Simulation summary

MS2 predicts that cubic perovskite PbTiO3 (Pmmm prior to relaxation) has a calculated smallest direct gap of 1.874 eV.

PET-OMat-S (machine-learned potential) gives Co1 Nb1 O2 S2 (Pm) (pressure: 8 GPa) a volume of 13.4 Å³/atom.

As measured, unstrained LaCo5 (CaCu5 type, P6/mmm) has a saturation moment per atom of 1.18 μB (4.2 K). vdW-DF2 gives CaCu5-type LaCo5 (biaxially strained by +2% in the (0001) plane, cell otherwise fixed) a magnetic moment of 1.16 μB/atom.

MS2 predicts that indium gallium arsenide (In2GaAs3) (P3m1) (constrained to the In2GaP3 lattice) has a calculated smallest direct gap of 0.433 eV.